First-principles data

Within rev-vdW-DF2, COOH adsorbed on Ir(111) with an Cl precoverage of 7.8 nm⁻² (A = 1.03 nm²) (remark: this method missed its lab check on clean surfaces; the layer rearranges into a higher form than its reference, and a lower one may exist; the search may have missed a lower arrangement of the layer) is found to have an E_f [H2O(g)/CH4(g)/H2(g) reference] of 1.56 eV and a change in adsorption energy relative to the clean surface (positive = weaker binding) of 0.54 eV.
cyclo[C(O)CCH2CHCHCHCHCH](ads) on Rh(100) was studied in r²SCAN+rVV10//rev-vdW-DF2 (remark: the same calculation in rev-vdW-DF2 missed its lab check), where its E_f [H2O(g)/CH4(g)/H2(g) reference] equals 8.07 eV.